Calculated properties

the (101) MgBeSi2P4 surface [I-4] (Mg-terminated, with P and Si beneath, from the bulk band edges) was studied in HSE06 hybrid DFT, where its conduction band minimum below the vacuum level equals 3.2 eV. Within HSE06 hybrid DFT, a nearest-neighbor C_{Al}–Zr_{Al} pair in alpha-alumina (remark: C_Al–Zr_Al(-3) has rearranged away from the named sites; the host may rearrange around C_Al–Zr_Al(-3); C_Al–Zr_Al(-4) has rearranged away from the named sites; the host may rearrange around C_Al–Zr_Al(-4)) is found to have a (3−/4−) charge transition level above the VBM of 6.15 eV and a (3−/4−) charge transition level below the CBM of 1.96 eV. Within HSE06 hybrid DFT, a nearest-neighbor Ga_{Al}–Ga_{Al} pair in 2H-aluminum nitride (remark: shallow levels aren't counted) is found to have a stable charge state for all Fermi levels in the gap of 0 e. Within HSE06 hybrid DFT, C on P's site in AgIn3P2Te2 [P-4m2] is found to have a (0/−) charge transition level above the VBM of 0.05 eV and a (0/−) charge transition level below the CBM of 0.68 eV. Within r2SCAN meta-GGA, the (110) strontium gallium tantalate surface [I4/m] (O-terminated, with GaTaO2 beneath, from the bulk band edges) is found to have an ionization energy of 6.5 eV. Within r2SCAN meta-GGA, the (001) surface of Mg2SnO4 [P4122] (ending in half a plane of Mg over MgSnO4, from the bulk band edges) is found to have a conduction band minimum below the vacuum level of 2.8 eV. Within r2SCAN meta-GGA, the (01-12) surface of NiCu [R-3m] (ending in NiCu over NiCu) is found to have a surface relaxation Δz of the outer Ni atoms (relative to the slab center, outward positive) of -0.16 Å and a surface relaxation Δz of the outer Cu atoms (relative to the slab center, outward positive) of -0.04 Å. Within r2SCAN+rVV10, the (010) Cd3Te2Se surface [Cc] (Cd2TeSe-terminated, with Cd beneath) is found to have a surface relaxation Δz of the outer Te atoms (relative to the slab center, outward positive) of 0.28 Å, a surface relaxation Δz of the outer Cd atoms (relative to the slab center, outward positive) of -0.57 Å and a surface relaxation Δz of the outer Se atoms (relative to the slab center, outward positive) of 0.15 Å. Within r2SCAN+rVV10 with HSE06 band edges, Cl_{i} in tetragonal bismuth oxychloride [P4/nmm] (in the growth regime where the defect forms most readily) is found to have a formation energy (E_F = E_g/2) of 3.65 eV. Within r2SCAN+rVV10 with HSE06 band edges, interstitial Li in V2O3(SeO3)2 [P21/c] (remark: further charges may be stable) is found to have a number of unpaired electrons in the +1 charge state of 0.00 and a number of unpaired electrons in the 0 charge state of 1. Sn_{Ga} in Sr2GaSiP [P21/m] (in the growth regime where the defect forms most readily) was studied in r2SCAN+rVV10 with HSE06 band edges (remark: further charges may be stable), where its formation energy (E_F = E_g/2) equals 0.80 eV. Se_{Hg} in Hg4BeSe5 [I-4] was studied in HSE06 hybrid DFT (remark: further charges may be stable), where its (2+/+) charge transition level above the VBM equals 0.17 eV, its (2+/+) charge transition level below the CBM equals 0.45 eV, its (+/0) charge transition level above the VBM equals 0.19 eV and its (+/0) charge transition level below the CBM equals 0.43 eV.